Calculated properties

HSE06 run on Ir1 O6 Sr2 Ta1 [#12] finished: electronic permittivity = 5.03, refractive index = 2.24, birefringence = 0.014, reflectance below the gap = 0.147, electronic polarisability = 17.3 Å³ per formula unit
r2SCAN+rVV10 and r2SCAN run on Nb2 O5 [#11] finished: mean longitudinal polar phonon = 80 meV